Simulation summary

We ran DFT-r2SCAN on brownmillerite-type dicalcium aluminate and found that its mean Bader basin volume (Ca) is 11.1 Å³, its mean Bader basin volume (Al) is 3.4 Å³ and its mean Bader basin volume (O) is 14.5 Å³.
We ran r²SCAN+rVV10 on AgAlBr2Cl2 (P1) and found that its mean Bader basin volume (Ag) is 24.0 Å³, its mean Bader basin volume (Al) is 4.9 Å³, its mean Bader basin volume (Br) is 38.4 Å³ and its mean Bader basin volume (Cl) is 33.5 Å³.
When triclinic Ba2MoN3 (P-1) is calculated with DFT-r2SCAN, the mean Bader basin volume (Ba) is 25.4 Å³, the mean Bader basin volume (Mo) is 13.1 Å³ and the mean Bader basin volume (N) is 17.8 Å³.
When monoclinic AlCo4Y4 (C2/m) is calculated with DFT-r2SCAN, the mean Bader basin volume (Y) is 17.1 Å³, the mean Bader basin volume (Co) is 23.3 Å³ and the mean Bader basin volume (Al) is 16.3 Å³.
We ran r²SCAN+rVV10 on monoclinic Cs2HHgO (P21/m) and found that its mean Bader basin volume (Cs) is 41.6 Å³, its mean Bader basin volume (Hg) is 54.1 Å³, its mean Bader basin volume (O) is 19.0 Å³ and its mean Bader basin volume (H) is 4.3 Å³.
We ran r²SCAN+rVV10 on rhombohedral Al2Br8CsRb (R-3) and found that its mean Bader basin volume (Cs) is 39.5 Å³, its mean Bader basin volume (Rb) is 30.6 Å³, its mean Bader basin volume (Al) is 5.3 Å³ and its mean Bader basin volume (Br) is 43.7 Å³.
When tetragonal Al2Co3Zn (P4/mmm) is calculated with DFT-r2SCAN, the mean Bader basin volume (Co) is 15.8 Å³, the mean Bader basin volume (Zn) is 11.1 Å³ and the mean Bader basin volume (Al) is 5.0 Å³.
We ran r²SCAN+U on triclinic CaO12Pu3Rb2 (P-1) and found that its mean Bader basin volume (Rb) is 28.1 Å³, its mean Bader basin volume (Ca) is 12.1 Å³, its mean Bader basin volume (Pu) is 13.6 Å³ and its mean Bader basin volume (O) is 16.0 Å³.